HSE run on 4H-silicon carbide, B substituting for C, neutral defect with 1 unpaired electron, at the C k site of the 4H polytype (remark: rough, as its electronic state depends on the k-points; the force constants are rough) finished: B self-force constant along the softest principal axis = 16.0 eV/Å², on-site force constant of B along the intermediate principal axis = 21.2 eV/Å², on-site IFC of B (stiffest axis) = 25.9 eV/Å²